DFT results

Ag(111) biaxially stretched by 1.5%
functional: r²SCAN+rVV10
workfunction: 4.48 eV

the reaction CH2OH* → HCHO* + H* on Al-terminated D023-ZrAl3(110)
functional: rev-vdW-DF2
remark: not checked against measurements
ΔE_r (each adsorbed species calculated separately): -0.36 eV

bare a-InGaZnO4, one impact of a neutral 15 eV Ar atom, incident along the normal, aimed at a point 0.1 Å from the middle of the widest gap between the top atoms, on a line that passes 1.13 Å from O 1.8 Å below the top and 1.83 Å from Zn 2.4 Å below the top, slab at 0 K, at the moment of the greatest force on the projectile
functional: r²SCAN+rVV10 on r²SCAN geometries
remark: not checked against measurements; one trajectory, not a mean; a learned potential made the glass
PE vs. resting slab + distant projectile: 3.46 eV

α-quartz SiO2(0001) slab terminated with 9.7 fluorine atoms per nm², etch step (*O)2SiF2 + HF(g) + H2O(g) → (*O)SiF3 + *OH + H2O(g) (HF breaking the Si-O back bond, with H2O as the proton's relay), 1.44 nm² cell
functional: HSE06-D3(BJ)//r²SCAN+rVV10 with a ωB97M-V cluster correction
remark: not checked against measurements; a state may be no true minimum
net energy change from isolated reactants to isolated products: 0.05 eV

silicon dangling bond with two Si neighbors and one O neighbor, near the interface between Si(001) and HfSiO4, 0.7 Å into the Si from interface 1, the upper (001) face of Si against HfSiO4, total charge 0, reaction: Si• + HF → Si-F + H
functional: HSE
remark: one path at one site in one model; not checked against measurements
ΔE of reaction, isolated reactants to isolated products: -0.08 eV

the aqueous cleavage of the Si-O bond of SiF3-OSi(OH)3 (a cluster model of SiO2) by HF, 1 further explicit water, etchant at 1 mol/L, associative path
functional: r²SCAN-D4/SMD//B3LYP-D4
remark: this method missed its lab check
free energy of the pre-reaction complex with respect to the isolated reactants at 25 °C: 18.2 kJ/mol
Gibbs free energy difference ΔG at 25 °C of transition state 1 (Si-F formation accompanied by H transfer) with respect to the sum of the isolated reactants: 25.3 kJ/mol
ΔG of the first intermediate (adduct) vs. separated reactants at 25 °C: 16.0 kJ/mol
relative free energy of the second transition structure (H transfer) at 25 °C, with the sum of the isolated reactants set to zero: 17.6 kJ/mol
Gibbs free energy of the product complex relative to the separated reactants at 25 °C: 23.3 kJ/mol

monoclinic ZrO2 (P2_1/c), Tc_Zr, net spin 2 μB at charge -3 and 1 μB at charge -4, in a metastable form at charge -4
functional: r²SCAN
remark: one charge is never the lowest (negative U); the spin is unsure; one charge would lose its carrier to a band; the host also self-traps holes; such energies were too low in their lab check
vertical photoluminescence energy for hole capture at charge -4: 3.20 eV

bare bixbyite In2O3(111), surface In atom (bonded to 5 O, and to Cl of the adsorbate; 0.9 Å below the adsorbate-free surface's top heavy atom; one of 2 alike) beside reacted TiCl4 (split into Cl3Ti (on In and O) and Cl (on In)), coverage 0.56 per nm²
functional: HSE06 ΔSCF on r²SCAN+rVV10 geometries
remark: its lab check passed, but had no case like this; other products may be lower
XPS chemical shift of In 3d5/2 from the substrate component: 0.31 eV

antipolar o-Hf0.5Zr0.5O2 (Pbca) with 3.12% Zn cation substitution compensated by 1.56% vacancies on the O sublattice, clamped to the polar phase's (001) plane at -2% biaxial strain, in its own lowest orientation, one quasi-random Zr16Hf15ZnO63 cell
functional: r²SCAN+rVV10
remark: not checked against measurements
shortest edge length of the pseudo-cubic unit cell: 4.937 Å
intermediate pseudocubic lattice constant: 5.138 Å
longest edge of the pseudocubic cell: 5.243 Å

bond-breaking step (CH3)2NNH2* → CH3N(CH2)NH2* + H* on bromine-precovered molybdenum (110), 5.3 Br nm⁻², 1.12 nm² cell
functional: RPBE//rev-vdW-DF2
remark: the reactant is unbound in this method, so this means little
barrier height from the adsorbed reactant to the transition state: 0.66 eV

clean GaN (11-20) facet, reaction Mg(C5H5)2(g) → MgC5H5* + C5H5* (dissociative adsorption; MgC5H5 goes to the Ga atom and C5H5 to the N atom) at two top atoms that face each other across a trough (bare Ga and bare N), 1.14 nm² cell
functional: r²SCAN+rVV10
remark: this method missed its lab check on barriers; a higher saddle may lie on the way; a lower path may exist; crowded by its periodic images; one fragment hasn't reached its own site; the saddle covers only a later part of the step
E_a (relative to the adsorbed state): 2.88 eV
transition-state energy relative to the separated reactants: 1.00 eV
energetic span δE, max(E_j − E_i) with state j after state i: 2.88 eV

HfO2 (Pca21), Ti on Hf's site next to Zr on Hf's site, charge +1, spin 1/2, about C1 symmetry, nucleus: Hf with 7 O at 2.03 to 2.26 Å, 2.26 Å from the atom with the most spin
functional: r²SCAN on HSE06 geometries
remark: hardly checked against measurements for such a metal; a lower, rearranged state exists; the electron may be partly the host's own; the isotropic part lacks core polarization
¹⁷⁷Hf Fermi contact hyperfine interaction: -9.48 MHz
¹⁷⁷Hf dipolar HFC A_dip (A∥ = A_iso + 2A_dip): 0.32 MHz

clean rutile SnO2(110), band of the Sn-O stretch of O bonded to Mo and two Sn (3 modes per cell) at the reacting site after the step MoO2Cl2 → MoO2Cl* + Cl*, 1.3 nm² cell
functional: GGA-PBEsol
remark: not checked against measurements; the product may have lower forms; less sure, as it couples to atoms that were held
absolute IR intensity A per cell (E-field perpendicular to the surface): 22 km/mol

elementary step H2O* → OH* + H* on EtCp-covered Ir(211) (1.6 EtCp nm⁻²), 1.82 nm² cell
functional: r²SCAN+rVV10//rev-vdW-DF2
remark: the same calculation in rev-vdW-DF2 missed its lab check on clean surfaces' barriers; any barrier to entering the layer is left out
E_a,app (from the gas-phase reactant): -0.23 eV

zinc blende GaAs (F-43m), Rh_i, in its lowest form at each charge
functional: r²SCAN
trap level E_t − E_v (0/−): 0.73 eV
pressure coefficient of the (0/-1) charge transition level with respect to the valence band edge: 7 meV/GPa
shift per unit pressure of the (0/-1) trap depth measured from the conduction band edge, E_C − E_T: 104 meV/GPa

non-crystalline Ga2O3, O atom (bonded to 3 Ga; 2.58 Å from the defect) at an O vacancy (charge +2; the missing O was bonded to 3 Ga; nearest metals Ga at 1.6 Å, Ga at 2.1 Å, Ga at 2.2 Å, Ga at 3.1 Å and Ga at 3.3 Å)
functional: LAK on r²SCAN geometries
remark: such values missed their lab check; a learned potential made the glass; includes a lasting rearrangement of the glass
¹⁷O NMR quadrupolar coupling parameter C_Q: 4.94 MHz